First-principles data

- Sc3AsS2 (Immm): r2SCAN+rVV10 bulk modulus 103 GPa
- YNiB$_4$(111) (I4/mmm): RPBE (remark: on (111), nearest to Ni) dissociative adsorption barrier of gas-phase H$_2$ (RPBE) 0.28 eV
- FeCo$_6$Zn$_3$ (P2$_1$/m): r2SCAN average volume per atom 11.6 Å³/atom
- Ba$_3$MoO$_6$ (P2$_1$/c): r2SCAN bulk modulus 103 GPa
- Ni7SnO16 (P-3m1): r2SCAN+U+rVV10 bulk modulus 83 GPa
- CaNb$_3$O$_6$ (Immm): r2SCAN shear modulus of elasticity 95 GPa, elastic modulus (E) 244 GPa
- ZnBeS$_2$(11$\bar{2}$0) (R3m): r2SCAN+rVV10 specific surface energy 0.65 J/m^2
- SrGd$_2$O$_4$ (Pnma), silver in an interstitial position: r2SCAN (remark: with the framework broken) interstitial silver binding energy -5.57 eV